Ta3Au2 (#139) / GGA-PBEsol / D(E) averaged from about 0.2 eV below to about 0.2 eV above EF: 0.600 states/eV per atom
Nb3W3Ga2 (#155), +1.5% biaxial strain parallel to (11-20) / LDA / D(E) averaged from about 0.2 eV below to about 0.2 eV above EF: 1.017 states/eV per atom
HfPd2In (P4/mmm), +1.6% biaxial strain in the (001) plane / r²SCAN / D(E) averaged from about 0.2 eV below to about 0.2 eV above EF: 0.502 states/eV per atom / mean magnitude of the group velocity on the Fermi surface: 4.032 10⁵ m/s / elastic strain energy: 5.743 meV per atom / average in-plane stress (tensile positive): 3.090 GPa
CaAl2Sb (#123), constrained to the CaIn2Sb lattice / HSE06 / D(E) averaged from about 0.2 eV below to about 0.2 eV above EF: 0.426 states/eV per atom
Fe7Ga (#139) / HSEsol / D(E) averaged from about 0.2 eV below to about 0.2 eV above EF: 0.384 states/eV per atom / spin polarisation in the vicinity of the Fermi level: -41.36 % / largest atomic spin magnetic moment: 3.061 μ_B
ZrS (#216) / MS0 / D(E) averaged from about 0.2 eV below to about 0.2 eV above EF: 1.085 states/eV per atom / mean magnitude of the group velocity on the Fermi surface: 3.644 10⁵ m/s / relative energy E_rel (reference: P4/nmm structure): 527.4 meV per atom
Ni3In (#221), +5.4% [110]/[001] shear strain / HISS / D(E) averaged from about 0.2 eV below to about 0.2 eV above EF: 0.199 states/eV per atom / spin polarisation in the vicinity of the Fermi level: 15.93 % / largest atomic spin magnetic moment: 0.864 μ_B
corundum-type V2O3 (#167), +0.5% biaxial strain parallel to (11-20) / LDA / D(E) averaged from about 0.2 eV below to about 0.2 eV above EF: 0.651 states/eV per atom / spin polarisation in the vicinity of the Fermi level: 51.91 % / largest atomic spin magnetic moment: 0.933 μ_B [experiment: unstrained V2O3 (R-3c): ordered moment = 1.2 μB (for V)]
Ru2Mn (#164) / HISS (remark: not the ground state) / D(E) averaged from about 0.2 eV below to about 0.2 eV above EF: 0.638 states/eV per atom / spin polarisation in the vicinity of the Fermi level: -17.32 % / largest atomic spin magnetic moment: 4.026 μ_B
LaNiRhSn2 (P4/nmm), -4.5% biaxial strain in the (001) plane, other dimensions held / r²SCAN (remark: doubtful) / D(E) averaged from about 0.2 eV below to about 0.2 eV above EF: 0.419 states/eV per atom
Ca2Zn4AlSn3 (#21) / GGA-PBEsol (remark: doubtful) / D(E) averaged from about 0.2 eV below to about 0.2 eV above EF: 0.239 states/eV per atom
Hf4ZnGaN2 (P-6m2) / rSCAN / D(E) averaged from about 0.2 eV below to about 0.2 eV above EF: 0.293 states/eV per atom
Y4FeZn3 (#123) / HSEsol (remark: doubtful: the cell isn't fully relaxed) / D(E) averaged from about 0.2 eV below to about 0.2 eV above EF: 0.605 states/eV per atom / spin polarisation in the vicinity of the Fermi level: -7.82 % / largest atomic spin magnetic moment: 2.811 μ_B
ordered NbS1.5Te0.5, 2D sheet, εxx = +1.6%, other strain components zero, x ∥ shortest lattice vector / GGA-PBEsol / D(E) averaged from about 0.2 eV below to about 0.2 eV above EF: 0.832 states/eV per atom / elastic strain energy: 1.568 meV per atom / 2D uniaxial stress σ (positive in tension): 0.821 N/m
La6CoSn2 (#189), +0.75% biaxial strain parallel to (0001) / r²SCAN+rVV10 / D(E) averaged from about 0.2 eV below to about 0.2 eV above EF: 1.240 states/eV per atom / elastic strain energy: 0.844 meV per atom / average in-plane stress (tensile positive): 0.609 GPa
Ni2GeSi (P21/m), +2% biaxial strain in the (001) plane / LAK / D(E) averaged from about 0.2 eV below to about 0.2 eV above EF: 0.252 states/eV per atom